{"compound": "ZnAlPSe", "space_group": "No. 55", "method": "a fit to the RPA's screening (on r²SCAN's bands)", "inverse range of the screening [Å⁻¹]": 1.21}
{"compound": "LiOH·H2O", "space_group": "No. 36", "method": "r²SCAN+D4", "density [g/cm³]": 1.55, "energy above competing phases [meV/atom]": 74, "observed": "LiOH(H2O) (C2/m): density = 1.5 g/cm³"}